Simulation summary

HSE06 ΔSCF run on SiO2 on InGaZnO4 (both amorphous), O atom (bonded to 3 Si at 1.76 to 1.81 Å; 4.7 Å from the defect's centre; 5.7 Å into the amorphous SiO2 from the interface) at an O vacancy (charge +2; 3.0 Å into the amorphous SiO2 from the interface) in a stack (remark: atoms' shifts narrowly missed their lab check; one small model of the interface; includes a wider rearrangement of the stack; atoms move off their sites; not converged with the cell's size) finished: defect-induced shift in the O 1s binding energy of the same atom = 3.07 eV
DFT (r2SCAN) run on non-crystalline In–Ga–Zn oxide with [In]:[Ga]:[Zn] = 5:1:3, In atom (bonded to 5 O; 3.67 Å from the defect) at an O vacancy holding one H (charge +1; as H on metal; the missing O was bonded to 3 In and 1 Zn; nearest metals In at 2.0 Å, In at 2.2 Å, Zn at 2.2 Å, In at 2.7 Å and In at 3.5 Å) (remark: such values missed their lab check, which had only other elements; a learned potential made the glass) finished: ¹¹⁵In NQCC (C_Q) = -159 MHz, quadrupolar asymmetry = 0.55
DD-r2SCAN + one-dimensional multiphonon theory with HSE06 coupling run on polar orthorhombic HfO2 in No. 29, Ti_Hf, net spin 1 μB at charge -1 and 2 μB at charge -2 (remark: such values missed their lab check badly, and real capture can be far faster) finished: direct nonradiative multiphonon electron capture cross section at T = 300 K, initial charge state -1 = 1.8e-17 cm²
DD-PBE0 run on amorphous SnO2 (remark: a learned potential made the glass; not checked against measurements; larger cells give narrower gaps) finished: calculated E_g including tail states = 2.80 eV
PBE0-D3(BJ)//ωB97X-D3(BJ) run on gaseous V(SH), name: (sulfanyl)vanadium (remark: not checked against measurements) finished: vertical ionization energy = 7.14 eV, adiabatic ionisation energy = 7.10 eV, adiabatic electron affinity (AEA) = 0.77 eV
PBEsol ΔSCF on r2SCAN+rVV10 geometries run on 2×1-reconstructed Si(100) slab with both atoms of every dimer singly H-terminated, C atom (bonded to 2 H, and to 2 Si of the surface) of intact adsorbed CH2, coverage 0.85 per nm² (remark: not checked against measurements; at best metastable, as a reacted form is lower; a bond of the surface opens) finished: C 1s XPS peak shift in binding energy, referenced to C with 4 bonded H neighbours in CH4 vapour = -3.22 eV
LAK on r2SCAN geometries run on amorphous In-Ga-Zn oxide (In:Ga:Zn = 2:2:1), In atom (bonded to 6 O at 2.14 to 2.30 Å), defect-free, quenched sample 1 (remark: such values missed their lab check, which had only other elements; a learned potential made the glass) finished: ¹¹⁵In NQCC (C_Q) = 135 MHz
PBEsol ΔSCF on r2SCAN+rVV10 geometries run on a-InGaZnO4 (6.9 OH/nm²), Cl atom (in Cl2Ga; bonded to Ga; one of 2 alike) of reacted GaCl3 (split into Cl2Ga (on O) and Cl (on Zn)), coverage 0.86 per nm² (remark: its lab check passed, but had no case like this; one small patch, and a learned potential made the glass; the surface is metastable, as it has a lower form; other products may be lower) finished: BE(Cl 2p3/2) relative to E_vac of the surface prior to adsorption (single-line experimental calibration) = 204.04 eV
PBE0-D3(BJ)//ωB97X-D3(BJ) run on the gas-phase dissociative ionization e⁻ + SnClI → SnI⁺ + Cl + 2 e⁻ (remark: not checked against measurements) finished: thermodynamic threshold energy at 0 K = 10.83 eV
r2SCAN molecular dynamics run on rearranged amorphous Si3N4 with F and NH, one impact of a neutral 25 eV Ar atom, incident along the normal, aimed at a point 0.1 Å from the middle of the widest gap between the top atoms, on a line that passes 0.24 Å from H 1.7 Å below the top and 0.37 Å from N 2.5 Å below the top, slab at 0 K, depths below the host's highest atom, negative above it (remark: one trajectory, not a mean; a learned potential made the glass) finished: shortest projectile–atom distance in the 41.4 fs snapshot = 2.39 Å, shortest projectile–atom distance in the 57.8 fs snapshot = 1.83 Å, shortest projectile–atom distance in the 97.6 fs snapshot = 2.20 Å, shortest projectile–atom distance in the 144.1 fs snapshot = 2.11 Å, shortest projectile–atom distance in the 184.5 fs snapshot = 2.42 Å, shortest projectile–atom distance in the 224 fs snapshot = 3.32 Å
ωB97M-V//ωB97X-D3(BJ) run on the gas-phase dissociation Mo(EtCp)H2⁺ (rearranged) → MoH2 + EtCp⁺ (remark: not checked against measurements; a ground state's spin is unsure) finished: ΔE_diss(0 K) = 5.04 eV
hybrid DFT (HSE06) run on Mg-doped monoclinic HfO2 (P21/c) with Mg on 3.12% of cation sites and charge-compensating vacancies on 1.56% of O sites, stress-free, one quasi-random Hf31MgO63 cell (remark: not checked against measurements) finished: pseudocubic lattice parameter, shortest axis = 5.130 Å, intermediate pseudocubic lattice parameter = 5.168 Å, longest edge of the pseudocubic cell = 5.298 Å